First-principles data

RhZn, (110) film, about 10 Å thick, with Ni for the outermost Rh | LDA | electronic DOS in a window of about ±0.2 eV centered on the Fermi energy: 0.540 states/eV per atom
epsilon-Ag$_3$Sn in Pmmn, orthorhombic | PBEsol | electronic DOS in a window of about ±0.2 eV centered on the Fermi energy: 0.257 states/eV per atom
ZrPtSi$_2$(001) surface in Cmcm, orthorhombic, 3.9 Å film | PBEsol | electronic DOS in a window of about ±0.2 eV centered on the Fermi energy: 0.826 states/eV per atom
Zr$_2$WTiTe$_8$ in C2/m, monoclinic, two-dimensional crystal, 1 layer | optB86b-vdW | electronic DOS in a window of about ±0.2 eV centered on the Fermi energy: 0.674 states/eV per atom
ScAl$_2$Si(100) surface in I$\bar{4}$m2, tetragonal, 7.7 Å film | HISS | electronic DOS in a window of about ±0.2 eV centered on the Fermi energy: 0.380 states/eV per atom
La2Ru2Al in Immm, (100) surface, 6.0 Å film | HSE06 (remark: doubtful) | electronic DOS in a window of about ±0.2 eV centered on the Fermi energy: 0.380 states/eV per atom
CoPdP in P4/nmm, tetragonal | LDA | electronic DOS in a window of about ±0.2 eV centered on the Fermi energy: 0.263 states/eV per atom
RuCo$_2$PtAl$_4$(11$\bar{2}$0) surface in R$\bar{3}$m, rhombohedral, 4.1 Å film | PBEsol | electronic DOS in a window of about ±0.2 eV centered on the Fermi energy: 1.155 states/eV per atom | spin polarisation of the electronic states near the Fermi level: -46.91 % | maximum local spin moment: 0.701 μ_B
IrNiSi(110) surface in F$\bar{4}$3m, cubic, 7.7 Å film | HSE06 | electronic DOS in a window of about ±0.2 eV centered on the Fermi energy: 0.354 states/eV per atom
OsAl in Pm-3m, (110) surface, 10.6 Å film | HSE06 | electronic DOS in a window of about ±0.2 eV centered on the Fermi energy: 0.679 states/eV per atom
Sc$_2$Cu$_2$In(100) surface in P4/mbm, tetragonal, 7.1 Å film | PBEsol (remark: doubtful) | electronic DOS in a window of about ±0.2 eV centered on the Fermi energy: 0.997 states/eV per atom
Zn$_2$In$_3$, (100)-cut slab, about 11 Å thick, with Mg for the outermost In | PBEsol | electronic DOS in a window of about ±0.2 eV centered on the Fermi energy: 0.439 states/eV per atom
Au3Sb2 in R-3m, (11-20) surface, 7.9 Å film | PBEsol | electronic DOS in a window of about ±0.2 eV centered on the Fermi energy: 0.541 states/eV per atom
RhIn$_2$(111) surface in Fm$\bar{3}$m, cubic, 3.6 Å film | LDA (remark: doubtful) | electronic DOS in a window of about ±0.2 eV centered on the Fermi energy: 0.630 states/eV per atom
Sc$_4$PtNi$_2$Au in R$\bar{3}$m, rhombohedral | HSE06 | electronic DOS in a window of about ±0.2 eV centered on the Fermi energy: 0.494 states/eV per atom
Cu$_3$Sn$_2$Bi(10$\bar{1}$0) surface in P6$_3$/mmc, hexagonal, 7.3 Å film | r2SCAN | electronic DOS in a window of about ±0.2 eV centered on the Fermi energy: 0.420 states/eV per atom